DFT results

Calculations on PbSc$_{2}$TiO$_{6}$ in R32 (pressurized to 6 GPa) with r2SCAN+rVV10 yield an electron effective mass of 1.91 m0. Calculations on Cs2PbSnI6 in P4/m (-3.6% biaxial strain in the (001) plane) with DFT (PBE) yield an electron effective mass of 0.12 m0.